HSE06 run on (1 1 0) Cs5HF4 surface (I4/m), t_film = 13.4 Å finished: surface formation energy = 0.18 J/m2
HSE06 run on BaMgAg intermetallic (Pnma), (0 0 1) surface, t_film = 4.5 Å (remark: doubtful: it includes the strain energy of another functional's geometry) finished: surface formation energy = 0.46 J/m2
optB88-vdW run on HfTa4Si3 (I4/mcm), (101) surface, 9.0 Å film (remark: doubtful: it includes the strain energy of another functional's geometry) finished: surface formation energy = 2.12 J/m2
r²SCAN run on YS2 (P21/c), (001) surface, 15.4 Å film finished: surface formation energy = 0.79 J/m2
PET-OMat-S (machine-learned potential) run on iridium manganese telluride (Ir2MnTe6) (C2/m), (0 1 0) surface, t_film = 7.9 Å finished: surface formation energy = 0.79 J/m2
r2SCAN+SOC run on Pd3Cu intermetallic (P63/mmc), (0001) surface, t_film = 8.9 Å finished: surface formation energy = 1.48 J/m2
PBEsol run on (1 1 0) Cu2HgSiS2Se2 surface (Fmm2), t_film = 11.1 Å finished: surface formation energy = 0.54 J/m2
HSE06 run on BiGaO3 (R-3), (11-20) surface, 5.2 Å film finished: surface formation energy = 0.34 J/m2
LDA run on magnesium palladium aluminum germanide (Mg3PdAl3Ge2) (P-62m), (10-10) surface, t_film = 17.5 Å (remark: doubtful: it includes the strain energy of another functional's geometry) finished: surface formation energy = 1.04 J/m2
LDA run on magnesium mercury sulfide (MgHg2S3) (Imm2), (0 1 0) surface, t_film = 18.4 Å finished: surface formation energy = 0.38 J/m2
HISS run on PtAu intermetallic (P63/mmc), (10-10) surface, t_film = 12.1 Å (remark: doubtful: it includes the strain energy of another functional's geometry) finished: surface formation energy = 1.16 J/m2
vdW-DF-cx run on VNi3 intermetallic (P63/mmc), (0001) surface, t_film = 8.2 Å (remark: doubtful: it includes the strain energy of another functional's geometry) finished: surface formation energy = 2.84 J/m2